First-principles data

Within HSE06, Y3Ag4AlS8 (space group C2/m) is found to have a theoretical band gap of 1.61 eV.

Pd8GaTe2 (space group C2/m) was studied in r2SCAN, where its mean Bader atomic volume of palladium equals 16.7 Å^3, its mean Bader atomic volume of gallium equals 11.7 Å^3 and its mean Bader atomic volume of tellurium equals 19.0 Å^3.

BaLaMg$_2$ (space group P4/mmm) was studied in r2SCAN, where its spectral width of the hyperbolic regime equals 0.00 eV and its mean ε2 over 800–2500 nm (interband only, no Drude term) equals 30.

Sr$_5$LaTe$_6$ (space group C2/m) was studied in r2SCAN+rVV10, where its orbital-resolved DOS at E$_F$ for Sr 4d (eV⁻¹ per Sr atom) equals 0.33, its orbital-resolved DOS at E$_F$ for La 5d (eV⁻¹ per La atom) equals 0.97, its orbital-resolved DOS at E$_F$ for La 4f (eV⁻¹ per La atom) equals 0.13, its orbital-resolved DOS at E$_F$ for Te 5s (eV⁻¹ per Te atom) equals 0.001 and its orbital-resolved DOS at E$_F$ for Te 5p (eV⁻¹ per Te atom) equals 0.029.

Mg$_2$Rh$_3$Al$_9$ (space group C2/c) was studied in r2SCAN, where its average QTAIM charge of Mg equals 1.62 e, its average QTAIM charge of Rh equals -4.56 e and its average QTAIM charge of Al equals 1.16 e.

MnAlTe$_4$ (space group P2/m) was studied in r2SCAN+rVV10, where its absolute value of the spin moment μ$_S$ at the Mn site (SOC included) equals 3.50 μB and its absolute value of the spin moment μ$_S$ at the Te site (SOC included) equals 0.12 μB.

Within r2SCAN, Er$_2$HfS$_5$ (space group Pnma) is found to have a conduction-band density-of-states effective mass of 0.78 m_e, an effective density of states at the conduction band edge at 300 K of 1.7e+19 cm⁻³, a spacing of the two lowest CBs of 0.34 eV, a hole effective mass of 0.74 m_e, a density of states effective mass of holes of 0.72 m_e and a valence-band effective DOS at 300 K of 1.5e+19 cm⁻³.

Within r2SCAN, PdAg$_8$Au$_3$ (space group P2/m) is found to have an elastic stiffness constant C$_{11}$ of 172 GPa, an elastic stiffness constant C$_{12}$ of 98.7 GPa, an elastic stiffness constant C$_{13}$ of 91.5 GPa, an elastic stiffness constant C$_{22}$ of 178 GPa, an elastic stiffness constant C$_{23}$ of 88.7 GPa and an elastic stiffness constant C$_{33}$ of 183 GPa.

Within r2SCAN+rVV10, RbRuBrCl$_6$ (space group P1) is found to have a [01$\bar{1}$]-direction electron mass of 5.2 m_e and a m$_e$* at 17° from the (100) plane normal of 41 m_e.

La$_3$Al$_2$Sn$_3$ (space group Cmcm) was studied in r2SCAN, where its cell volume per atom equals 27.6 Å3/atom.

Within r2SCAN, the 121Sb Mössbauer spectrum of TaSbO4 (space group Pnna) is found to have a chemical isomer shift of antimony with respect to InSb of -5.60 mm/s, an e²qQ for Sb of 14.79 mm/s, an electric field gradient (EFG) V$_{zz}$ at antimony nuclei of -33.7 ×10²¹ V/m² and an EFG asymmetry parameter η at the Sb site of 0.36.

Hg3CrO5 (space group Pca21) was studied in r2SCAN+U, where its average QTAIM charge of Hg equals 0.81 e, its average QTAIM charge of Cr equals 2.17 e and its average QTAIM charge of O equals -0.92 e.